First-principles data

Within DFT-r2SCAN, Ge7C5 (R3) is found to have an orientationally averaged effective hole mass (harmonic average) of 0.274 m_e.

Within DFT-PBE, InGaN2 (Cm) (-0.8% uniaxial strain along [100]) is found to have an orientationally averaged effective hole mass (harmonic average) of 0.142 m_e, a strain energy per atom of 0.563 meV per atom and a uniaxial tensile stress (negative in compression) of -1.542 GPa.